DFT results

[transition-state theory on optB88-vdW//r²SCAN+rVV10 (no better than guessing on published processes)] clean Cu(111) compared with amorphous Al2O3 with an OH density of 7.2 nm⁻², initial uptake of isopropoxodimethylaluminium with no inhibitor, precursor at 10 Pa (remark: r2SCAN+rVV10 missed its lab check on sticking probabilities; first steps on ideal surfaces, not a film's selectivity; one patch of a glass that a learned potential made; the slab has a lower form; this approach missed its lab check on selectivity; uptake on Al2O3 may be too high; uptake on Cu(111) may be too high): log10 of the ratio of the uptake rate on Cu(111) to that on Al2O3 at 150 °C = -0.1, log10 of the ratio of the uptake rate on Cu(111) to that on Al2O3 at 250 °C = -0.6